First-principles data

r2SCAN+rVV10 run on 2-atom Ti cluster on TiN(111) terminated by a complete O layer at the positions of the next N layer, lowest flat-lying form (remark: an idealized termination) finished: shortest Ti-Ti distance within the cluster = 2.94 Å, shortest distance to a surface O atom = 1.89 Å, net Bader charge on the cluster = 2.77 e, net Hirshfeld spin moment on the cluster = 2.6 μB, adhesion energy against the free cluster frozen in this shape (positive if bound) = 8.35 eV
PBEsol run on Ti_4 cluster on uncovered β-Mo2N(001), lowest flat-lying form finished: shortest Ti-Ti distance within the cluster = 2.73 Å, shortest distance to a surface N atom = 1.99 Å, net Bader charge on the cluster = 2.48 e, net Hirshfeld spin moment on the cluster = 0.0 μB, adhesion energy against the free cluster frozen in this shape (positive if bound) = 14.33 eV
r2SCAN+rVV10 run on a 2-atom Ti cluster on Si(111), with one H on each top Si atom, lowest form found, including any reaction with the surface (remark: it reacts with the surface, and a lower structure may well be missing) finished: shortest Ti-Ti distance within the cluster = 2.55 Å, shortest distance to a surface H atom = 1.81 Å, net Hirshfeld spin moment on the cluster = 0.0 μB, adhesion energy against the free cluster frozen in this shape (positive if bound) = 5.54 eV
r2SCAN+rVV10 run on Ti_6 on the (101) face of α-cristobalite SiO2, single silanol number 4.9 OH/nm², lowest heaped or upright form (remark: may include a change of the surface itself) finished: shortest Ti-Ti distance within the cluster = 2.40 Å, shortest distance to a surface O atom = 2.05 Å, net Hirshfeld spin moment on the cluster = 1.7 μB, adhesion energy against the free cluster frozen in this shape (positive if bound) = 4.50 eV
r2SCAN+rVV10 run on a 5-atom Ti cluster on bare α-Al2O3(0001), lowest heaped or upright form finished: shortest Ti-Ti distance within the cluster = 2.35 Å, shortest distance to a surface O atom = 2.05 Å, net Bader charge on the cluster = 2.32 e, net Hirshfeld spin moment on the cluster = 1.8 μB, adhesion energy against the free cluster frozen in this shape (positive if bound) = 8.32 eV
r2SCAN+rVV10 run on a 3-atom Ti cluster on monolayer WSe2, lowest flat-lying form finished: shortest Ti-Ti distance within the cluster = 2.63 Å, shortest distance to a surface Se atom = 2.38 Å, net Bader charge on the cluster = 2.35 e, net Hirshfeld spin moment on the cluster = 0.0 μB, adhesion energy against the free cluster frozen in this shape (positive if bound) = 4.60 eV
r2SCAN+rVV10 run on a 3-atom Ti cluster on bare TiC(100), lowest heaped or upright form finished: shortest Ti-Ti distance within the cluster = 2.65 Å, shortest distance to a surface C atom = 2.17 Å, net Bader charge on the cluster = 1.63 e, net Hirshfeld spin moment on the cluster = 3.0 μB, adhesion energy against the free cluster frozen in this shape (positive if bound) = 6.68 eV